Calculated properties

Calculations on Sn-substituted InSb (F-43m, 6.25% Sn occupancy on the In site, 9.0×10²⁰ cm⁻³) (periodic array of neutral dopants, at the undoped r2SCAN+rVV10 lattice, no spin-orbit coupling) with r2SCAN (remark: not checked against measurements) yield a Fermi level above the conduction band edge (undoped host with as many electrons in rigid bands) of 1.082 eV and a density of states at the Fermi level (undoped host with as many electrons in rigid bands) of 4.1e+21 per eV per cm³.
Calculations on α-Ga2O3:Ge (R-3c) with Ge_Ga on 6.25% of Ga sites, 2.6×10²¹ cm⁻³ (periodic array of neutral dopants, at the undoped r2SCAN lattice, no spin-orbit coupling) with TASK on r2SCAN geometries (remark: not checked against measurements) yield a dopant scattering potential for electrons (rms matrix element times cell volume, between states 0.86 Å⁻¹ apart and 1.91 eV from the band edge) of 82 eV Å³.
Calculations on a C atom (bonded to 3 H and N; C-N 1.47 Å; one of 2 alike) of intact adsorbed Zr(NMe2)4 on Si(100)-(2×1):F with F–Si–Si–F dimers (coverage 0.85 per nm²) with r2SCAN ΔSCF on r2SCAN+rVV10 geometries (remark: its lab check passed, but had no case like this; at best metastable, as a reacted form is lower) yield a core-level C 1s binding energy (from the vacuum level of the adsorbate-free surface, calibrated to one measured line) of 291.52 eV.
With r2SCAN, we obtain for fluorine incorporated in place of oxygen in an amorphous Ga-Zn-O network (Ga-to-Zn ratio of 1 to 2) (at an O site originally bonded to Ga at 1.89 Å, Ga at 1.95 Å, Zn at 2.09 Å, Zn at 2.15 Å, Fermi level at the conduction band minimum, against ½F2 and ½O2) (remark: a learned potential made the glass; not checked against measurements; one site in one model; may include the glass's own relaxation) a formation energy (charge +1) of -0.69 eV and a formation energy (charge -1) of 0.12 eV.
Calculations on the gas-phase protolysis Ti(N(CH3)2)2Cl2 + HCl → Ti(N(CH3)2)Cl3 + HN(CH3)2 with ωB97X-D3(BJ) yield a Ti-N distance (reacting bond in the first reactant) of 1.84 Å, a Ti-N Mayer bond order (reacting bond in the first reactant) of 1.15, a Hirshfeld charge on the Ti in the first reactant of 0.45 e, a H-Cl distance (reacting bond in the second reactant) of 1.28 Å and a H-Cl Mayer bond order (reacting bond in the second reactant) of 0.99.
With ωB97M-V/SMD//B3LYP-D4, we obtain for OH⁻-induced Si–H bond rupture in Si(SiH3)3-H (a molecular model of silicon) in aqueous media (2 further explicit waters, etchant at 1 mol/L, associative path) (remark: this method missed its lab check; the change with temperature is unreliable) a Gibbs energy barrier at 80 °C (largest rise from the reactants or any minimum reached first) of 74.1 kJ/mol and a log10 of the Eyring rate per bond in s⁻¹ (80 °C, 1 mol/L of etchant) of 1.9.
With r2SCAN ΔSCF, we obtain for an In atom (neighbours O at 2.05, 2.10, 2.18, 2.25 and 2.30 Å; nearest metal Ga at 3.29 Å; 3.49 Å from the defect) at an O vacancy (charge +2; the missing O was bonded to 3 Ga; nearest metals Ga at 2.2 Å, Ga at 2.2 Å, Ga at 2.8 Å, Ga at 2.9 Å and Ga at 3.5 Å) in amorphous In-Ga oxide (In:Ga = 1:1) (remark: not checked against measurements; a learned potential made the glass; without the cell's charged background, about 0.2 eV higher per unit of positive charge) a core-level In 3d binding-energy shift (relative to its element's mean in the defect-free film) of 0.44 eV.
With DD-PBE0 on HSE06 geometries, we obtain for the F_{O}-Vac_{O} complex in A-type lanthana (charge -3, spin 1, on the O site with 6 La at a mean 2.73 Å and the O site with 4 La at a mean 2.39 Å, about C1 symmetry, nucleus: La with 5 O at 2.36 to 3.12 Å and 1 F at 2.94 Å, 3.84 Å from the atom with the most spin) (remark: the ground state is unsure) a net spin on the atom (in its Voronoi cell) of 0.237 electrons.
With rev-vdW-DF2, we obtain for the band of the N-C stretch of CH3 bonded to N (mixed with the N-C stretch of CH2 bonded to C and N; the higher in wavenumber of 2 such; one mode per cell) at the reacting site before the step (O)2Hf(NEtMe)2* + H2O → (O)2Hf(NEtMe)(OH)* + HNEtMe (earlier: Hf(NEtMe)4 binds at O-H and loses NEtMe as HNEtMe, then the grafted group loses NEtMe as HNEtMe to another O-H) on a-SiO2 terminated by OH at an areal density of 4.1 nm⁻² (1.5 nm² cell) (remark: one small patch, and a learned potential made the glass) a mean length of the stretching bonds of 1.455 Å.
With r2SCAN, we obtain for rock salt AlN with Ga on 8.33% of the cation sites and La on 8.33% of the cation sites (stress-free, one quasi-random Al40Ga4La4N48 cell) (remark: the same calculation in r2SCAN+rVV10 missed its lab check) an energy relative to the wurtzite phase of 544.8 meV per formula unit.
With LC-ωPBE-D3(BJ)/SMD//B3LYP-D4, we obtain for the aqueous cleavage of the Si-O bond of Si-OH at a corner of the cube Si8O12, whose other corners bear H (a cluster model of SiO2) by OH⁻ (3 further explicit waters, etchant at 1 mol/L, associative path) (remark: this method missed its lab check) a Gibbs energy of the reactant complex relative to the separated reactants (25 °C) of -14.0 kJ/mol, a Gibbs energy of the first transition state relative to the separated reactants (Si-O forms and H transfer, 25 °C) of 53.7 kJ/mol, a Gibbs energy of the intermediate relative to the separated reactants (adduct, 25 °C) of 10.6 kJ/mol, a Gibbs energy of the second transition state relative to the separated reactants (Si-O breaks and H transfer, 25 °C) of 53.8 kJ/mol and a Gibbs energy of the product complex relative to the separated reactants (25 °C) of -13.4 kJ/mol.
With r2SCAN + defect scattering theory, we obtain for one excess Al atom in CuAl (C2/m, no. 12) (having taken the site of one Cu, which it pushed off, cell with β = 125°) (remark: not checked against measurements; less reliable, as a host atom has left its site) a residual resistivity in the dilute limit (averaged over directions) of 6.61 μΩ cm per at.%, a residual resistivity in the dilute limit (along a) of 8.11 μΩ cm per at.%, a residual resistivity in the dilute limit (along b) of 5.08 μΩ cm per at.% and a residual resistivity in the dilute limit (along c) of 6.20 μΩ cm per at.%.
Calculations on inward F diffusion at stepped Mo(321) (the most weakly bound atom of an adsorbed layer of 10.8 F atoms/nm² (6 per cell), with the others left on the surface, from its most stable site up to 2.15 Å deep to that 2.15 to 4.3 Å deep) with rev-vdW-DF2 + harmonic transition-state theory (remark: not checked against measurements) yield a log10 of the rate constant in s⁻¹ (200 °C) of 4.4, a log10 of the rate constant in s⁻¹ (300 °C) of 5.9 and a log10 of the rate constant in s⁻¹ (400 °C) of 6.9.
Calculations on an O atom (neighbours Zn at 2.10 Å (which has 4 O), In at 2.10 Å (5 O), In at 2.18 Å (5 O), In at 2.24 Å (6 O)) in amorphous In-Ga-Zn oxide (In:Ga:Zn = 3:1:1) (defect-free, quenched sample 5, 1 eV broadening, energy scale calibrated to ZnO's measured peak) with r2SCAN with a full core hole (remark: such values missed their lab check; a learned potential made the glass) yield an onset of the O K-edge absorption (where the cross-section reaches 0.25 Mb) of 531.24 eV, a centroid of the O K-edge absorption (over 528 to 548 eV) of 538.63 eV, a peak energy of the O K-edge absorption (1st of 4 peaks) of 533.5 eV, a peak energy of the O K-edge absorption (2nd of 4 peaks) of 537.9 eV, a peak energy of the O K-edge absorption (3rd of 4 peaks) of 539.9 eV and a peak energy of the O K-edge absorption (4th of 4 peaks) of 545.5 eV.
With rev-vdW-DF2, we obtain for a GaSe-type In2SSe homobilayer with Se-terminated inner faces, S-terminated outer faces and In pairs mid-layer, sliding from the AbbA BccB to the AbbA CaaC stacking (sites lettered from the bottom, anions in capitals) (remark: not checked against measurements) a lattice constant (fixed at the lone layer's) of 3.957 Å, a change in the electrostatic potential step (vacuum above minus below) of 31.7 mV, a switchable 2D polarization (half the magnitude of the change in the vertical dipole per area) of 0.140 pC/m, a 2D elastic constant C11 of one layer of 55.1 N/m and a 2D elastic constant C12 of one layer of 15.1 N/m.
With PBEsol, we obtain for the band of the antisymmetric C-H stretch of CH3 bonded to N (mixed with the symmetric C-H stretch of CH3 bonded to N; the 3rd highest in wavenumber of 3 such; one mode per cell) at the reacting site after the step Hf(NMe2)4 → Hf(NMe2)3* + NMe2* on pristine GaN(10-10) (1.0 nm² cell) (remark: the product may have lower forms) a mean length of the stretching bonds of 1.114 Å.
With r2SCAN ΔSCF on r2SCAN+rVV10 geometries, we obtain for a Ta atom (bonded to 5 Cl, and to Ge of the surface) of intact adsorbed TaCl5 on clean Ge(100)-p(2×2) surface with asymmetric dimers (coverage 0.78 per nm²) (remark: not checked against measurements; less sure, as electrons probably drifted into a level that the hole pulls down; less sure for a transition metal in a compound) a core-level Ta 4f7/2 binding-energy shift (relative to Ta bonded to 5 Cl in gaseous TaCl5) of -3.22 eV and a final-state (screening) part of the Ta 4f7/2 shift (relative to Ta bonded to 5 Cl in gaseous TaCl5) of -2.62 eV.
With PBEsol, we obtain for indium substituting for copper at the Σ5 (310)[001] symmetric tilt grain boundary in θ-CuAl2 (one solute atom per 0.91 nm²) (remark: not checked against measurements) a Rice-Wang change in the work of separation per solute atom (negative if embrittling) (solute at its most stable site on either fracture surface) of -1.96 eV.
Calculations on a C atom (bonded to O and 2 C, and to O of the surface) of intact adsorbed hexafluoroacetylacetone (enol) on clean monoclinic HfO2(001) slab (coverage 0.95 per nm²) with PBEsol ΔSCF on r2SCAN+rVV10 geometries (remark: its lab check passed, but had no case like this; the surface is metastable, as it has a lower form; at best metastable, as a reacted form is lower; a bond of the surface opens) yield a core-level C 1s binding energy (from the vacuum level of the adsorbate-free surface, calibrated to one measured line) of 294.33 eV.
Calculations on gaseous Nb(O)H(OiPr)2⁺ (doublet, rearranged, cation of: hydridodiisopropoxooxoniobium) with ωB97X-D3(BJ) yield a Hirshfeld charge on the Nb atom of 1.03 e and a Hirshfeld spin population on the Nb atom of 0.97.
With HSE06, we obtain for an interstitial H atom near the interface of SiO2 with GaN(1-100) (3.3 Å into the amorphous SiO2 from interface 1, bonded to 1 O at charge +1, bonded to 1 Si at charge -1) (remark: one site in one model; one charge is only metastable; its depth differs with its charge; this method missed its lab check; includes rebonding) a mass-weighted displacement ΔQ between the charge states (+1/0) of 3.4 amu^½ Å.
With binary-encounter-Bethe (BEB) theory on G0W0 levels//ωB97X-D3(BJ), we obtain for gaseous LaHEt2 (name: diethylhydridolanthanum) (remark: not checked against measurements) a total electron-impact ionization cross section at 8 eV of 0.0275 Å², a total electron-impact ionization cross section at 10 eV of 1.54 Å², a total electron-impact ionization cross section at 12 eV of 3.04 Å², a total electron-impact ionization cross section at 15 eV of 5.60 Å², a total electron-impact ionization cross section at 20 eV of 9.99 Å² and a total electron-impact ionization cross section at 30 eV of 15.7 Å².
Calculations on the gas-phase silylation Co(EtCp)2 + SiH4 → Co(EtCp)(SiH3) + EtCpH (EtCpH: 1-ethylcyclopentadiene) with ωB97X-D3(BJ) yield a Co-Si distance (new bond in the first product) of 2.37 Å, a Co-Si Mayer bond order (new bond in the first product) of 0.95, a Hirshfeld charge on the Co in the first product of 0.24 e, a H-C distance (new bond in the second product) of 1.11 Å and a H-C Mayer bond order (new bond in the second product) of 0.92.
With r2SCAN, we obtain for the Si_{Y}-Vac_{O} complex in cubic yttria (Ia-3, no. 206) (charge +3, C1 symmetry, local vibrational mode: the 3rd highest of 4, mainly a stretch of O-Si) (remark: its lab check passed, but had no case like this) a harmonic wavenumber of 769 cm-1, a harmonic wavenumber (³⁰Si in place of ²⁸Si at the defect's Si) of 762 cm-1 and a harmonic wavenumber (¹⁸O in place of ¹⁶O at an O 1.69 Å from the defect's Si) of 739 cm-1.
Calculations on initially bare Ru(10-10), after adsorbing 4.4 N per nm² (0.92 nm² cell) with r2SCAN+rVV10 (remark: from a provisional projection; r2SCAN+rVV10's magnetism here may be an artefact) yield a mean N-Ru ICOHP (added N bonded to 3 Ru) of -4.94 eV and a mean N-Ru bond order ICOBI (added N bonded to 3 Ru) of 0.75.
Calculations on CH3COOH on the clean Ni(100) surface (coverage 1.04 per nm², intact) with rev-vdW-DF2 (remark: the same calculation in r2SCAN+rVV10 missed its lab check) yield an adsorption energy (negative if bound) of -0.83 eV.
Calculations on phosphorus diffusing interstitially in iridium oxide (P42/mnm, no. 136) (in the fastest direction, along [001], under 1 bar each of PH3 and H2, as if the solution stayed dilute and no compound formed) with PBEsol + harmonic transition-state theory on rescaled r2SCAN geometries and vibrations (remark: not checked against measurements; one saddle of the network is mostly a move of host atoms, with an assumed prefactor; reaching this path from the most stable site may cost more) yield a log10 of the permeability in atoms/(m s) (100 °C) of -28.4, a log10 of the permeability in atoms/(m s) (400 °C) of -5.6 and a log10 of the permeability in atoms/(m s) (800 °C) of 5.1.
Calculations on the reaction O(surface) + Br2(g) → 2 Br(surface) + 1/2 O2(g) on initially bare rutile-phase SnO2(110) with O replaced by Br (2 Br per O) at an areal density of 4.7 O nm⁻² (1.29 nm² cell) with r2SCAN+rVV10 (remark: not checked against measurements; sensitive to the slab's thickness) yield a mean reaction energy (from zero up to this coverage) of -0.15 eV.
With r2SCAN, we obtain for N_O with added H near the a-HfO2/a-In3GaZn2O8 interface (0.5 Å into the amorphous In3GaZn2O8 from interface 1) (remark: one site in one model; includes a wider rearrangement of the stack; not checked against measurements) a binding energy (positive if bound) relative to a free H atom (Fermi level at mid-gap of amorphous In3GaZn2O8) of 4.31 eV and a binding energy (positive if bound) relative to a free H atom (Fermi level at the CBM of amorphous In3GaZn2O8) of 4.40 eV.
Calculations on silicon carbide (F-43m, no. 216) (in shear on (110) along [1-10], other stresses relaxed) with r2SCAN yield a volume change (at 21% shear strain) of -1.3 %, a volume change (at 24.5% shear strain) of -1.8 %, a volume change (at 28% shear strain) of -2.4 %, a volume change (at 31.5% shear strain) of -3.1 %, a volume change (at 35% shear strain) of -3.8 % and a volume change (at 38.5% shear strain) of -4.5 %.
Calculations on an O atom (bonded to 3 In and 1 Ga; 3.45 Å from the defect) at an O vacancy (charge +2; the missing O was bonded to 4 In; nearest metals In at 2.1 Å, In at 2.2 Å, In at 2.4 Å, In at 2.7 Å and In at 3.2 Å) in amorphous In-Ga oxide (In:Ga = 2:1) with HSE06 on r2SCAN geometries (remark: such values missed their lab check; a learned potential made the glass; the sign means little, as η is near 1) yield a quadrupole coupling C_Q of ¹⁷O of -1.16 MHz.
With HSE06, we obtain for the P_Ge point defect near the GeO2/Ge(001) interface (3.6 Å into the Ge from interface 1) (remark: one site in one model; shallow levels aren't counted) a stable charge with the Fermi level at the VBM of Ge of 1 e and a stable charge with the Fermi level at the CBM of Ge of -1 e.